Computed values

Within PBEsol, Dy4Cd (I4/mmm) is found to have an E_form of -0.1 eV atom⁻¹.

Within r²SCAN, ZnNi2O4 (I41/a) is found to have an E_form of -1.3 eV atom⁻¹.